DFT results

Q: What does r2SCAN shifted to the HSE06 gap give for Na$_{2}$Yb(CO$_{3}$)$_{2}$F (C2/c)?
A: The n(0) is 1.54, the clamped-ion dielectric permittivity ε(∞) is 2.38, the refractive index at 589 nm is 1.56, the birefringence in the long-wavelength limit is 0.064, the 589 nm birefringence is 0.070 and the ν$_{d}$ is 47.